First-principles data

[PBEsol+DMFT] Mn2TaS6 (space group C2/m, #12): maximum dynamically screened moment of a d shell in the paramagnetic state = 2.685 μB, instantaneous d-shell moment (maximum over sites) = 3.012 μB